Simulation summary

When an H atom (neighbours Ga at 1.65 Å (which has 3 O), Zn at 1.75 Å (3 O); nearest O at 2.69 and 2.75 Å; H at 2.27 Å) at an O vacancy holding two H (charge +1; as two H on metals; the missing O was bonded to 2 In, 1 Ga and 1 Zn; nearest metals Ga at 1.7 Å, Zn at 2.0 Å, In at 2.6 Å, In at 2.9 Å and Ga at 3.1 Å) in low-density amorphous structure of InGaZnO₄ at 5.53 grams per cubic centimetre is calculated with LAK on r2SCAN geometries (remark: a learned potential made the glass; the structure isn't a minimum in HSE06; this form is never the stable one in HSE06), the s-channel spin population in the atom's projector augmented-wave sphere is 0.010 electrons.